Simulation summary

(11-20)-oriented YRhAl4Ge2 surface (space group R-3m), t_film = 4.1 Å
functional: HSEsol
density of states within about 0.2 eV of the Fermi level: 0.191 states/eV per atom

HfRuNiSi2 (space group I-4m2), (100) surface, 5.7 Å film
functional: r²SCAN
density of states within about 0.2 eV of the Fermi level: 0.728 states/eV per atom

LaAg3Al (space group I4mm), (100) surface, 6.4 Å film
functional: HSEsol
remark: doubtful
density of states within about 0.2 eV of the Fermi level: 0.567 states/eV per atom

(110)-oriented MnAu2Zn surface (space group Fm-3m), t_film = 4.4 Å
functional: WC
density of states within about 0.2 eV of the Fermi level: 0.508 states/eV per atom
largest spin moment on one atom: 4.156 μB